Computed values

- zinc-blende CdTe (space group F-43m), Ru on Cd's site: r2SCAN+rVV10 QTAIM charge of the Ru atom with the defect in the +2 charge state 0.16 e, QTAIM charge of the Ru atom with the defect in the +1 charge state 0.18 e, QTAIM charge of the Ru atom with the defect in the 0 charge state 0.17 e, QTAIM charge of the Ru atom with the defect in the -1 charge state 0.14 e